{"compound": "MnCo₅Ga₂ (100)", "space_group": "No. 139", "system": "10.0 Å slab", "method": "GAM", "electron work function [eV]": 4.51}
{"compound": "TiRhPtAu (100)", "space_group": "No. 119", "system": "7.9 Å slab", "method": "r2SCAN", "electron work function [eV]": 4.59}
{"compound": "InAl₈ (001)", "space_group": "No. 139", "system": "4.0 Å slab", "method": "r2SCAN", "electron work function [eV]": 4.47}
{"compound": "Zr₃Pt₃ZnAl₂ (010)", "space_group": "No. 38", "system": "6.1 Å slab", "method": "HSEsol+SOC", "electron work function [eV]": 3.78}
{"compound": "MgAgSn (110)", "space_group": "No. 216", "system": "4.6 Å slab", "method": "LDA", "electron work function [eV]": 4.44}
{"compound": "Ag4Al5", "space_group": "P-1", "system": "(001) surface, 13.5 Å film", "method": "HSE06", "electron work function [eV]": 4.38}
{"compound": "PtGaSi", "system": "(101)-oriented film, ~10 Å thick, indexed on the ordered crystal's axes, outermost Ga replaced by In", "method": "HSE06", "electron work function [eV]": 4.55}
{"compound": "YRhZn", "system": "(101̄0)-oriented film, ~12 Å thick, indexed on the ordered crystal's axes, outermost Rh replaced by Co", "method": "HISS+SOC", "electron work function [eV]": 3.01}